First-principles data

SiMe3(OMe) adsorbed on bare cubic TaN(100), distorted, coverage 0.65 per nm², intact / r²SCAN+rVV10 (remark: the thin slab distorts; the surface is metastable, as it has a lower form; at best metastable, as a reacted form is lower in r2SCAN+rVV10) / deformation energy of the surface: 0.13 eV / adsorbate deformation energy: 0.21 eV / interaction energy (E_int) of the distorted fragments, adsorbate and surface: -1.59 eV / E_ads,nl (nonlocal dispersion part of the adsorption energy): -0.60 eV